Simulation summary

Calculations on potassium titanium telluride (KTiTe₂) in R-3m, rhombohedral (double counting: fixed, bands: r2scan, kelvin: 600) with r²SCAN+DMFT at 600 K with a fixed double counting, paramagnetic yield a paramagnet's gap by DMFT of 0.0 eV, a paramagnet's largest lasting local moment along one axis by DMFT of 0.86 μB and a largest instantaneous local moment along one axis by DMFT of 1.60 μB.

With r²SCAN+DMFT at 600 K with U = 5 eV and a fixed double counting, paramagnetic, we obtain for the Ta-Mn-Fe compound TaMn₂Fe₆ in I4₁/amd, tetragonal (u: 5.0, double counting: fixed, bands: r2scan, kelvin: 600) a paramagnet's gap by DMFT of 0.0 eV, a paramagnet's largest lasting local moment along one axis by DMFT of 3.11 μB and a largest instantaneous local moment along one axis by DMFT of 3.41 μB.

Calculations on the Cr-Ru-Rh compound CrRu₂Rh₂ in Cmcm, orthorhombic with PBEsol+DMFT at 600 K with a fixed double counting, paramagnetic yield a paramagnet's gap by DMFT of 0.0 eV, a mass enhancement by DMFT of 1.46, an electronic heat capacity coefficient γ by DMFT, per formula unit of 17.2 mJ/(mol K²), an instantaneous local moment by DMFT of 2.39 μB and a lasting local moment by DMFT of 0.92 μB.

With r²SCAN+DMFT at 600 K with a fixed double counting, paramagnetic, we obtain for yttrium iron silicide (Y₃Fe₄Si₆) in Cmmm, orthorhombic (double counting: fixed, bands: r2scan, kelvin: 600) a paramagnet's gap by DMFT of 0.0 eV, a paramagnet's largest lasting local moment along one axis by DMFT of 1.00 μB and a largest instantaneous local moment along one axis by DMFT of 1.95 μB.

With PBEsol+DMFT at 600 K with a fixed double counting, paramagnetic, we obtain for yttrium cadmium titanium sulfide (Y₂CdTi₂S₇) in C2/m, monoclinic (double counting: fixed, bands: pbesol, kelvin: 600) a paramagnet's gap by DMFT of 0.0 eV, a mass enhancement by DMFT of 1.42, an electronic heat capacity coefficient γ by DMFT, per formula unit of 16.2 mJ/(mol K²), a paramagnet's largest lasting local moment along one axis by DMFT of 0.35 μB and a largest instantaneous local moment along one axis by DMFT of 1.54 μB.

Calculations on Zr4V3CrAs4 in Pm (double counting: fixed, bands: pbesol, kelvin: 600) with PBEsol+DMFT at 600 K with a fixed double counting, paramagnetic yield a paramagnet's gap by DMFT of 0.0 eV, a mass enhancement by DMFT of 2.10, an electronic heat capacity coefficient γ by DMFT, per formula unit of 53.3 mJ/(mol K²), a lasting local moment by DMFT of 1.69 μB and an instantaneous local moment by DMFT of 2.61 μB.

With PBEsol+DMFT at 600 K, paramagnetic, we obtain for barium copper oxide (BaCu₃O₄) in P4/mmm, tetragonal (double counting: following, kelvin: 600) a paramagnet's gap by DMFT of 1.4 eV, a paramagnet's largest lasting local moment along one axis by DMFT of 0.80 μB and a largest instantaneous local moment along one axis by DMFT of 0.93 μB.

Calculations on magnesium scandium titanium sulfide (Mg₇Sc₅Ti₆S₂₄) in P-3m1, trigonal (double counting: fixed, bands: r2scan, kelvin: 600) with r²SCAN+DMFT at 600 K with a fixed double counting, paramagnetic yield a paramagnet's gap by DMFT of 0.0 eV, a paramagnet's largest lasting local moment along one axis by DMFT of 0.56 μB and a largest instantaneous local moment along one axis by DMFT of 1.47 μB.

Calculations on the Ti-Nb-Fe-Sn compound Ti₂Nb₃Fe₁₀Sn₅ in Immm, orthorhombic (double counting: fixed, bands: pbesol, kelvin: 600) with PBEsol+DMFT at 600 K with a fixed double counting, paramagnetic yield a paramagnet's gap by DMFT of 0.0 eV, a mass enhancement by DMFT of 2.30, an electronic heat capacity coefficient γ by DMFT, per formula unit of 134.2 mJ/(mol K²), a paramagnet's largest lasting local moment along one axis by DMFT of 0.70 μB and a largest instantaneous local moment along one axis by DMFT of 1.85 μB.

With PBEsol+DMFT at 600 K with a fixed double counting, paramagnetic, we obtain for CoNi2 in Pnma (double counting: fixed, kelvin: 600) a paramagnet's gap by DMFT of 0.0 eV, a mass enhancement by DMFT of 2.40, an electronic heat capacity coefficient γ by DMFT, per formula unit of 67.3 mJ/(mol K²), a paramagnet's largest lasting local moment along one axis by DMFT of 1.10 μB and a largest instantaneous local moment along one axis by DMFT of 1.71 μB.

With r²SCAN+DMFT at 600 K with a fixed double counting, paramagnetic, we obtain for ScMo₃Mn₈Al₆C₆ in Cm, monoclinic (double counting: fixed, bands: r2scan, kelvin: 600) a paramagnet's gap by DMFT of 0.0 eV, a paramagnet's largest lasting local moment along one axis by DMFT of 1.10 μB and a largest instantaneous local moment along one axis by DMFT of 2.22 μB.

Calculations on vanadium iron gallium silicide (V₄Fe₈Ga₃Si) in Pm-3m, cubic (double counting: fixed, bands: pbesol, kelvin: 600) with PBEsol+DMFT at 600 K with a fixed double counting, paramagnetic yield a paramagnet's gap by DMFT of 0.0 eV, a mass enhancement by DMFT of 1.62, an electronic heat capacity coefficient γ by DMFT, per formula unit of 50.0 mJ/(mol K²), a paramagnet's largest lasting local moment along one axis by DMFT of 0.33 μB and a largest instantaneous local moment along one axis by DMFT of 1.78 μB.

Calculations on the Nb-V-Pd compound NbV₂Pd₉ in I4/mmm, tetragonal (double counting: fixed, bands: r2scan, kelvin: 600) with r²SCAN+DMFT at 600 K with a fixed double counting, paramagnetic yield a paramagnet's gap by DMFT of 0.0 eV, a paramagnet's largest lasting local moment along one axis by DMFT of 1.18 μB and a largest instantaneous local moment along one axis by DMFT of 2.24 μB.

With r²SCAN+DMFT at 600 K with a fixed double counting, paramagnetic, we obtain for the Nb-Fe-Pd compound Nb₃Fe₂Pd in Fd-3m, cubic (double counting: fixed, bands: r2scan, kelvin: 600) a paramagnet's gap by DMFT of 0.0 eV, a mass enhancement by DMFT of 1.30, an electronic heat capacity coefficient γ by DMFT, per formula unit of 19.4 mJ/(mol K²), a paramagnet's largest lasting local moment along one axis by DMFT of 0.50 μB and a largest instantaneous local moment along one axis by DMFT of 1.89 μB.

Calculations on cobalt iron niobium telluride (Co₂FeNb₃Te₆) in P31m, trigonal (double counting: fixed, bands: r2scan, kelvin: 600) with r²SCAN+DMFT at 600 K with a fixed double counting, paramagnetic yield a paramagnet's gap by DMFT of 0.0 eV, a paramagnet's largest lasting local moment along one axis by DMFT of 0.59 μB and a largest instantaneous local moment along one axis by DMFT of 1.78 μB.

Calculations on the Fe-Ni-Cu compound FeNi₂Cu in P4/mmm, tetragonal (double counting: fixed, bands: r2scan, kelvin: 600) with r²SCAN+DMFT at 600 K with a fixed double counting, paramagnetic yield a paramagnet's gap by DMFT of 0.0 eV, a paramagnet's largest lasting local moment along one axis by DMFT of 2.53 μB and a largest instantaneous local moment along one axis by DMFT of 2.74 μB.

With r²SCAN+DMFT at 600 K with a fixed double counting, paramagnetic, we obtain for the Ti-Cr-Sn compound Ti₃CrSn₈ in C2, monoclinic (double counting: fixed, bands: r2scan, kelvin: 600) a paramagnet's gap by DMFT of 0.0 eV, a lasting local moment by DMFT of 1.40 μB and an instantaneous local moment by DMFT of 2.44 μB.

Calculations on the Nb-Mn-Be compound NbMnBe₂ in R-3m, rhombohedral (j: 0.38, double counting: fixed, bands: r2scan, kelvin: 600) with r²SCAN+DMFT at 600 K with J = 0.38 eV and a fixed double counting, paramagnetic yield a paramagnet's gap by DMFT of 0.0 eV, a mass enhancement by DMFT of 1.30, an electronic heat capacity coefficient γ by DMFT, per formula unit of 11.3 mJ/(mol K²), a paramagnet's largest lasting local moment along one axis by DMFT of 0.40 μB and a largest instantaneous local moment along one axis by DMFT of 1.80 μB.

With PBEsol+DMFT at 600 K with a fixed double counting, paramagnetic, we obtain for the Fe-Co-Rh-Pd compound FeCo₂RhPd₂ in Amm2, orthorhombic (double counting: fixed, bands: pbesol, kelvin: 600) a paramagnet's gap by DMFT of 0.0 eV, a paramagnet's largest lasting local moment along one axis by DMFT of 2.81 μB and a largest instantaneous local moment along one axis by DMFT of 2.97 μB.

Calculations on the V-Pd-Cu compound V₄Pd₅Cu in P4/m, tetragonal (double counting: fixed, bands: pbesol, kelvin: 600) with PBEsol+DMFT at 600 K with a fixed double counting, paramagnetic yield a paramagnet's gap by DMFT of 0.0 eV, a mass enhancement by DMFT of 1.48, an electronic heat capacity coefficient γ by DMFT, per formula unit of 40.0 mJ/(mol K²), a paramagnet's largest lasting local moment along one axis by DMFT of 0.60 μB and a largest instantaneous local moment along one axis by DMFT of 2.05 μB.

Calculations on the Hf-Ta-Fe-Sn compound HfTaFe₄Sn₂ in P4/mmm, tetragonal (double counting: fixed, bands: r2scan, kelvin: 600) with r²SCAN+DMFT at 600 K with a fixed double counting, paramagnetic yield a paramagnet's gap by DMFT of 0.0 eV, a paramagnet's largest lasting local moment along one axis by DMFT of 0.57 μB and a largest instantaneous local moment along one axis by DMFT of 1.73 μB.

Calculations on the Y-Sc-Fe-Be compound YSc₅Fe₁₀Be₂ in Imm2, orthorhombic (double counting: fixed, bands: pbesol, kelvin: 600) with PBEsol+DMFT at 600 K with a fixed double counting, paramagnetic yield a paramagnet's gap by DMFT of 0.0 eV, a mass enhancement by DMFT of 2.22, an electronic heat capacity coefficient γ by DMFT, per formula unit of 138.2 mJ/(mol K²), a paramagnet's largest lasting local moment along one axis by DMFT of 1.15 μB and a largest instantaneous local moment along one axis by DMFT of 2.10 μB.

Calculations on barium ruthenium niobium oxide (Ba₂RuNbO₆) in I4₁/amd, tetragonal (double counting: following, bands: r2scan, kelvin: 600) with r²SCAN+DMFT at 600 K, paramagnetic yield a paramagnet's gap by DMFT of 0.0 eV, a paramagnet's largest lasting local moment along one axis by DMFT of 0.54 μB and a largest instantaneous local moment along one axis by DMFT of 1.35 μB.

Calculations on iron palladium silicide (FePd₃Si₂) in P2₁/m, monoclinic (double counting: fixed, bands: pbesol, kelvin: 600) with PBEsol+DMFT at 600 K with a fixed double counting, paramagnetic yield a paramagnet's gap by DMFT of 0.0 eV, a mass enhancement by DMFT of 2.86, an electronic heat capacity coefficient γ by DMFT, per formula unit of 29.4 mJ/(mol K²), a paramagnet's largest lasting local moment along one axis by DMFT of 1.34 μB and a largest instantaneous local moment along one axis by DMFT of 2.06 μB.

With PBEsol+DMFT at 600 K with a fixed double counting, paramagnetic, we obtain for LuScVFe3 in P63mc (double counting: fixed, bands: pbesol, kelvin: 600) a paramagnet's gap by DMFT of 0.0 eV, a mass enhancement by DMFT of 2.00, an electronic heat capacity coefficient γ by DMFT, per formula unit of 61.4 mJ/(mol K²), a paramagnet's largest lasting local moment along one axis by DMFT of 0.86 μB and a largest instantaneous local moment along one axis by DMFT of 2.02 μB.

With PBEsol+DMFT at 600 K with a fixed double counting, paramagnetic, we obtain for titanium gallium nitride (Ti₄GaN₂) in Cmcm, orthorhombic a paramagnet's gap by DMFT of 0.0 eV, a mass enhancement by DMFT of 1.19, an electronic heat capacity coefficient γ by DMFT, per formula unit of 9.9 mJ/(mol K²), a largest instantaneous local moment along one axis by DMFT of 1.56 μB and a paramagnet's largest lasting local moment along one axis by DMFT of 0.10 μB.

Calculations on TiTa₂Fe₄IrSn₃ in I-4m2, tetragonal (double counting: fixed, bands: r2scan, kelvin: 600) with r²SCAN+DMFT at 600 K with a fixed double counting, paramagnetic yield a paramagnet's gap by DMFT of 0.0 eV, a paramagnet's largest lasting local moment along one axis by DMFT of 0.63 μB and a largest instantaneous local moment along one axis by DMFT of 1.74 μB.

Calculations on Ti₂V₂C₇S₈ in P3, trigonal (j: 0.2, double counting: fixed, bands: r2scan, kelvin: 600) with r²SCAN+DMFT at 600 K with J = 0.2 eV and a fixed double counting, paramagnetic yield a paramagnet's gap by DMFT of 0.0 eV, a mass enhancement by DMFT of 1.27, an electronic heat capacity coefficient γ by DMFT, per formula unit of 25.3 mJ/(mol K²), a paramagnet's largest lasting local moment along one axis by DMFT of 0.30 μB and a largest instantaneous local moment along one axis by DMFT of 1.63 μB.

With r²SCAN+DMFT at 600 K with a fixed double counting, paramagnetic, we obtain for the Mg-Ni-In compound Mg₈NiIn₂ in Immm, orthorhombic a paramagnet's gap by DMFT of 0.0 eV, a mass enhancement by DMFT of 1.02, an electronic heat capacity coefficient γ by DMFT, per formula unit of 10.5 mJ/(mol K²), a largest instantaneous local moment along one axis by DMFT of 0.80 μB and a paramagnet's largest lasting local moment along one axis by DMFT of 0.01 μB.

With r²SCAN+DMFT at 600 K with a fixed double counting, paramagnetic, we obtain for the Ni-Pt compound Ni₃Pt₄ in Immm, orthorhombic (double counting: fixed, bands: r2scan, kelvin: 600) a paramagnet's gap by DMFT of 0.0 eV, a paramagnet's largest lasting local moment along one axis by DMFT of 0.35 μB and a largest instantaneous local moment along one axis by DMFT of 1.05 μB.

With r²SCAN+DMFT at 600 K with a fixed double counting, paramagnetic, we obtain for lanthanum yttrium cobalt carbide (LaYCo₂C₂) in P-4m2, tetragonal (double counting: fixed, bands: r2scan, kelvin: 600) a paramagnet's gap by DMFT of 0.0 eV.

Calculations on titanium manganese germanide (Ti₂Mn₃Ge) in P6₃/mmc, hexagonal (double counting: fixed, bands: pbesol, kelvin: 600) with PBEsol+DMFT at 600 K with a fixed double counting, paramagnetic yield a paramagnet's gap by DMFT of 0.0 eV, a mass enhancement by DMFT of 2.20, an electronic heat capacity coefficient γ by DMFT, per formula unit of 34.6 mJ/(mol K²), a paramagnet's largest lasting local moment along one axis by DMFT of 1.08 μB and a largest instantaneous local moment along one axis by DMFT of 2.31 μB.